{"compound": "saddle point for MoF6 + Si(NH2)4 → Mo(NHSi(NH2)3)F5 + HF on the gas-phase potential energy surface", "system": "singlet path; second reactant: a molecular model of an amino group; surface modeled: silicon nitride", "method": "ωB97X-D3(BJ)", "Mo-F distance (breaking bond) [Å]": 2.37, "breaking-bond Mo-F MBO": 0.43, "H-N distance (breaking bond) [Å]": 1.40, "breaking-bond H-N MBO": 0.26, "length of the developing molybdenum–nitrogen bond [Å]": 2.03, "Mayer bond order of the forming Mo-N bond": 0.93}